Simulation summary

| Compound | Symmetry | System | Method | Direction-averaged surface stress (tensile positive) [N/m] |
|---|---|---|---|---|
| Al1 Mg4 Sc3(011) surface | No. 71 | top layer half a layer of Sc, then Mg, Mg, Sc and Al | DFT (r2SCAN) | 1.3 |